compound  space group  theory  calculated DD-RSH-CAM Eg(min. direct) − Eg(fundamental) [eV]
Tl5IBr8  I-4  DD-RSH-CAM with spin-orbit coupling  0.00
trigonal BeGe4Te5  No. 156  DD-RSH-CAM with spin-orbit coupling  0.16
monoclinic YBiGaAlO6  No. 4  DD-RSH-CAM with spin-orbit coupling  0.09
orthorhombic Al2S3  No. 62  DD-RSH-CAM  0.20
orthorhombic LiCd2AlTe4  No. 31  DD-RSH-CAM with spin-orbit coupling  0.00
tetragonal BeB2S4  No. 82  DD-RSH-CAM  0.00
orthorhombic SiSe  No. 36  DD-RSH-CAM with spin-orbit coupling  0.13
orthorhombic SrMgH4  No. 36  DD-RSH-CAM with spin-orbit coupling  0.56
orthorhombic Mg7SiN6  No. 72  DD-RSH-CAM  0.18
triclinic ZrTiNb2O6N2  No. 2  DD-RSH-CAM with spin-orbit coupling  0.14
stishovite (SiO2)  -  DD-RSH-CAM  0.00
rhombohedral AgNbO3  No. 161  DD-RSH-CAM with spin-orbit coupling  0.00
orthorhombic Cs4NiPdSbP3  No. 38  DD-RSH-CAM with spin-orbit coupling  0.36
tetragonal CaMgSi2As4  No. 82  DD-RSH-CAM with spin-orbit coupling  0.00
tetragonal ScTaO4  No. 109  DD-RSH-CAM with spin-orbit coupling  0.28
orthorhombic InGeSiAs  No. 31  DD-RSH-CAM with spin-orbit coupling  0.13